Computed values

Formula; Symmetry; Case; Method; Defect formation energy [eV]
Mg3ZnO4; P-42m; neutral Mg vacancy (site 2 of 2), under -1% of biaxial strain in the (001) plane, 32-atom cell, from the pure elements; PBE; 8.27